First-principles data

Within HSE06, a (100)-oriented SnHgTl2Te4 surface (space group I-42m) (12.6 Å film) is found to have a mean nearest-neighbour (NN) spacing of 2.966 angstrom, a slab thickness between the outermost nuclei of 11.64 angstrom and a shortest interatomic distance of 2.753 angstrom.
The neutral Al vacancy in NbAlMg4O8 (space group F-43m) (56-atom cell, from the pure elements) was studied in PBEsol, where its E_form equals 13.27 eV.